First-principles data

Q: What does rev-vdW-DF2 give for CH<sub>3</sub>C(O)CHC(CH<sub>2</sub>)O* → CH<sub>3</sub>CCHC(CH<sub>2</sub>)O* + O* on the Al-terminated θ-CuAl<sub>2</sub>(001) surface?
A: The C-O distance in the transition state (breaking bond) is 1.98 Å, the magnitude of the transition state's imaginary frequency (rigid slab) is 283 cm-1, the net Bader charge on the adsorbate in the transition state is -3.28 e and the zero-point correction to the forward barrier is -0.04 eV.

Task: estimate the rev-vdW-DF2 result for the reaction CH3CCHC(CH2)O* → CH3CCHCCH2* + O* on Co/Si-terminated CoSi(100).
Answer: C-O distance in the transition state (breaking bond) 1.98 Å, magnitude of the transition state's imaginary frequency (rigid slab) 227 cm-1, net Bader charge on the adsorbate in the transition state -2.59 e and zero-point correction to the forward barrier -0.04 eV

Q: What does rev-vdW-DF2 give for the decomposition of surface-bound CH<sub>3</sub>C(CH<sub>3</sub>)O to surface-bound CH<sub>3</sub>CCH<sub>3</sub> and oxygen adatom on W(110)?
A: The C-O distance in the transition state (breaking bond) is 1.98 Å, the magnitude of the transition state's imaginary frequency (rigid slab) is 207 cm-1, the net Bader charge on the adsorbate in the transition state is -1.08 e and the zero-point correction to the forward barrier is -0.06 eV.

Q: What does rev-vdW-DF2 give for the dissociation of adsorbed HCO into adsorbed CH and O on Mo/N-terminated β-Mo<sub>2</sub>N(001)?
A: The C-O distance in the transition state (breaking bond) is 1.74 Å, the magnitude of the transition state's imaginary frequency (rigid slab) is 511 cm-1, the net Bader charge on the adsorbate in the transition state is -1.30 e and the zero-point correction to the forward barrier is -0.06 eV.

Task: estimate the rev-vdW-DF2 result for bond scission in CHOH* giving CH* and OH* on C49-TiSi<sub>2</sub>(021) terminated by Si atoms (lattice constants a < c < b).
Answer: C-O distance in the transition state (breaking bond) 1.77 Å, magnitude of the transition state's imaginary frequency (rigid slab) 381 cm-1, net Bader charge on the adsorbate in the transition state -1.39 e and zero-point correction to the forward barrier -0.05 eV

Q: What does rev-vdW-DF2 give for the decomposition of surface-bound CH<sub>2</sub>CHCH<sub>2</sub>O to surface-bound CH<sub>2</sub>CHCH<sub>2</sub> and oxygen adatom on Rh(111)?
A: The C-O distance in the transition state (breaking bond) is 2.04 Å, the magnitude of the transition state's imaginary frequency (rigid slab) is 366 cm-1, the net Bader charge on the adsorbate in the transition state is -0.60 e and the zero-point correction to the forward barrier is -0.08 eV.

Task: estimate the rev-vdW-DF2 result for the reaction CHOH* → CH* + OH* on Mo(321).
Answer: C-O distance in the transition state (breaking bond) 1.71 Å, magnitude of the transition state's imaginary frequency (rigid slab) 379 cm-1, net Bader charge on the adsorbate in the transition state -0.93 e and zero-point correction to the forward barrier -0.06 eV

Q: What does rev-vdW-DF2 give for the elementary step HCO* → CH* + O* at the Co/Si-terminated (110) surface of CoSi<sub>2</sub>?
A: The C-O distance in the transition state (breaking bond) is 1.76 Å, the magnitude of the transition state's imaginary frequency (rigid slab) is 360 cm-1, the net Bader charge on the adsorbate in the transition state is -1.95 e and the zero-point correction to the forward barrier is -0.07 eV.

Q: What does rev-vdW-DF2 give for the reaction CCC(C)O* → CCCC* + O* on Ru(10-11)?
A: The C-O distance in the transition state (breaking bond) is 2.00 Å, the magnitude of the transition state's imaginary frequency (rigid slab) is 414 cm-1, the net Bader charge on the adsorbate in the transition state is -1.81 e and the zero-point correction to the forward barrier is -0.05 eV.

Task: estimate the rev-vdW-DF2 result for CH<sub>3</sub>CCHC(CH<sub>3</sub>)O(ads) → CH<sub>3</sub>CCHCCH<sub>3</sub>(ads) + O(ads) on Al-terminated RuAl(100).
Answer: C-O distance in the transition state (breaking bond) 2.10 Å, magnitude of the transition state's imaginary frequency (rigid slab) 213 cm-1, net Bader charge on the adsorbate in the transition state -2.57 e and zero-point correction to the forward barrier -0.06 eV

Q: What does rev-vdW-DF2 give for the carbon-depositing step COH* → OH* + C* on the (111) face of platinum?
A: The C-O distance in the transition state (breaking bond) is 2.21 Å, the magnitude of the transition state's imaginary frequency (rigid slab) is 163 cm-1, the net Bader charge on the adsorbate in the transition state is -0.48 e and the zero-point correction to the forward barrier is -0.05 eV.

Task: estimate the rev-vdW-DF2 result for the reaction CH3OH* → CH3* + OH* on Ru/Si-terminated CsCl-type RuSi(110).
Answer: C-O distance in the transition state (breaking bond) 2.30 Å, magnitude of the transition state's imaginary frequency (rigid slab) 222 cm-1, net Bader charge on the adsorbate in the transition state -0.58 e and zero-point correction to the forward barrier -0.19 eV

Q: What does rev-vdW-DF2 give for scission of CH<sub>3</sub>C(CH<sub>3</sub>)O* into CH<sub>3</sub>CCH<sub>3</sub>* and O* on γ-TiAl(110) terminated by Al?
A: The C-O distance in the transition state (breaking bond) is 2.10 Å, the magnitude of the transition state's imaginary frequency (rigid slab) is 151 cm-1, the net Bader charge on the adsorbate in the transition state is -1.78 e and the zero-point correction to the forward barrier is -0.08 eV.